Crystal  Symmetry  Theory  Remark  ΔE_mix vs. Pm TaSbO5 and Pm VSbO5 [meV per atom]
TaVSb2O10  Cm  LDA+U  doubtful: it includes the strain energy of another functional's geometry  -0.467